r2SCAN run on Mo3Si (Pm-3n), Ar trapped at a vacancy of Mo, Ar next to 10 Mo and 4 Si finished: smallest ħω of the three localized Ar modes in a rigid host lattice = 26 meV, energy quantum of the second-highest of the three localised argon vibrations with the host held fixed = 26 meV, highest of the three localised-mode energies of argon (frozen host) = 42 meV